Computed values

Q: What does r²SCAN+SOC give for HfZrGe (P4/nmm) (remark: doubtful: it includes the strain energy of another functional's geometry)?
A: The formation energy per atom is -0.68 eV/atom.

Task: estimate the TASK result for Zr2AsP (No. 160).
Answer: N(E) within ~0.2 eV of EF 0.158 states/eV per atom, average electron speed at the Fermi level 3.631 10⁵ m/s, orientationally averaged unscreened plasma frequency 1.522 eV, ħω_p,ab 1.716 eV, direction-averaged ρλ 76.28 10⁻¹⁶ Ω m² and ρ0λ within the basal plane 60.18 10⁻¹⁶ Ω m²

Task: estimate the HSE06 result for Mg3Ir2Fe (No. 123) (remark: not the ground state).
Answer: formation energy per atom -0.22 eV/atom

Task: estimate the LDA (VWN) result for MgSbO2F (No. 11).
Answer: calculated E_gap 3.34 eV

Q: What does HSE06 give for HgCaO2 (No. 166) (under uniaxial strain of +4.5% in the [11-20] direction, other dimensions fixed)?
A: The ⟨dNN⟩ is 2.084 angstrom, the shortest Ca nearest-neighbour distance is 2.392 angstrom and the longest Ca–X distance (X = first-shell neighbor) is 2.433 angstrom.

Task: estimate the HSE06 result for Cd6S5Te (No. 8).
Answer: calculated E_gap 1.16 eV

Q: What does N12 give for Pt2CuRu3Zr3Sc3 (No. 44)?
A: The N(E) within ~0.4 eV of EF is 0.607 states/eV per atom and the mixing energy relative to ScZrRuPt and ScZrRuCu in the F-43m structure is -13.31 meV atom⁻¹.

Task: estimate the HISS result for TaNbSi4 (Cm).
Answer: N(E) within ~0.2 eV of EF 0.454 states/eV per atom

Q: What does PBEsol give for Mo2TaHfC4 (No. 65)?
A: The Debye temperature (elastic) is 628.7 K.

Q: What does TASK give for CdLi2SiSeSTe2 (No. 8) (remark: doubtful)?
A: The hole effective mass (harmonic mean over directions) is 0.716 m_0.

Q: What does r2SCAN give for Bi2ZnK4 (No. 166)?
A: The mass density is 3.384 g/cm^3, the ⟨dNN⟩ is 3.176 angstrom, the lattice parameter a is 6.089 angstrom, the cell parameter along the c axis is 29.33 angstrom and the mean nearest-neighbour distance of Bi is 2.549 angstrom.

Task: estimate the PBEsol result for CsKRbBiF6 (R3).
Answer: average electron effective mass 1.80 m_0